First-principles data

TaRb<sub>2</sub>F<sub>7</sub> (Pmmn, orthorhombic) by DFT-HSE06 -> calculated energy gap 7.9 eV
vacancy-ordered double perovskite SnK<sub>2</sub>I<sub>6</sub> (Fm-3m, cubic) by DFT-HSE06 -> calculated energy gap 0.6 eV
CaCu2Si2 (I4/mmm), no spin by DFT-r2SCAN -> calculated energy gap 0.0 eV
Co<sub>2</sub>BaO<sub>4</sub> (Pmmn, orthorhombic) by r²SCAN+U -> calculated energy gap 2.5 eV